DFT results

r2SCAN run on hexagonal CoPt5 (P-62m) finished: net magnetization = 0.73 Bohr magnetons per atom
r2SCAN+D3(BJ) run on V4AgS8 (I-4m2), (001) surface, 14.4 Å film finished: net magnetization = 0.40 Bohr magnetons per atom